Simulation summary

## In<sub>4</sub>NPAs<sub>2</sub> in Amm2
HSE06 results
formation enthalpy: -0.09 eV/atom

## Hg2Zn2Se3Te in C2
r2SCAN results
formation enthalpy: -0.49 eV/atom